According to r2SCAN+rVV10 on r2SCAN geometries, brittle cleavage on a (10-10) plane containing an interstitial hydrogen layer in Si3N4 (P63/m) (β-Si3N4-type structure, 4.53 H per nm² or 1 per primitive cell of the plane, neutral cell, cut between atomic planes 1.24 Å apart, with Si outermost on both sides) (remark: not checked against measurements; may be of another magnetic state; the guest affects this cut only indirectly) has a change in unrelaxed cleavage energy per H atom with respect to the pristine crystal of 0.00 eV, a critical stress σc for rigid cleavage, estimated at the r²SCAN peak-stress opening of 57.4 GPa and a relative change in maximum cleavage stress with respect to the pristine crystal, estimated at the separation where the r²SCAN traction peaks of -0.1 %.